DFT results

rhombohedral PbGeMo2Te6 (R3, #146) by r2SCAN+rVV10 -> magnetization M 0.42 Bohr magnetons per atom
KNaNiF4 (I4mm) by rev-vdW-DF2+U -> magnetization M 0.29 Bohr magnetons per atom